Computed values

| Formula | Space group | System | Theory | Ionization energy [eV] |
|---|---|---|---|---|
| Sb2Se2Te | - | two-dimensional structure | SCAN | 5.74 |
| InBAlAs3 (100) surface | Imm2, No. 44 | 3.8 Å thin film | HSE06 hybrid DFT | 4.84 |
| zinc-blende AlP (110) surface | F-43m, No. 216 | 13.5 Å thin film | r2SCAN meta-GGA | 5.96 |
| RbLuSe2 (11-20) surface | R-3m, No. 166 | 4.2 Å thin film | PBE+D3(BJ) | 4.97 |
| SnSb2Te4 | R-3m, No. 166 | two-dimensional structure, N = 2 layers | LAK | 4.49 |
| LiAgF2 (100) surface | Pmn21, No. 31 | 9.4 Å thin film | DFT (PBE) | 5.99 |
| NbSiC2 (10-10) surface | P63mc, No. 186 | 5.5 Å thin film | r2SCAN+rVV10 | 5.21 |
| diamond-cubic Ge | Fd-3m | (110) surface, 4.0 Å film, hydrogen-capped | DFT (PBE) | 4.92 |